Simulation summary

| Formula | Case | Method | Remark | Molecular adsorption energy (negative if bound) [eV] |
|---|---|---|---|---|
| methylated amorphous SiO2 (a model of SiOCH), with 2.8 Si-CH3 and 1.4 OH per nm² | acetic acid adsorbed, 1.45 nm² cell | ωB97M-V//r²SCAN+rVV10 | not checked against measurements; a lower, reacted state exists; one patch of a glass that a learned potential made; the slab may have a lower form | -0.85 |